DFT results

triclinic AgSe$_{2}$O$_{5}$ in P$\bar{1}$, no. 2, point defect Cu$_\text{Ag}$, 1 out of 4 by PET-OMat-S (machine-learned potential) (remark: doubtful: it includes the strain energy of another functional's geometry) -> substitution energy -0.83 eV